Computed values

amorphous In-Ga oxide (In:Ga = 1:2), Ga atom (neighbours O at 1.82, 1.82, 1.88 and 1.89 Å; nearest metal Ga at 3.05 Å), defect-free, quenched sample 1 / r2SCAN ΔSCF (remark: not checked against measurements; a learned potential made the glass) / core-level Ga 2p binding-energy shift (relative to its element's mean in the defect-free film) 0.11 eV
SiMeCl3 adsorbed on α-cristobalite SiO2(101) with 2.4 OSiMe3 and 2.4 OH per nm², undissociated, 0.61 molecules/nm² / HSE06-D3//r2SCAN+rVV10 (remark: not checked against measurements; one of several forms of this termination) / adsorption energy (negative if bound) -0.51 eV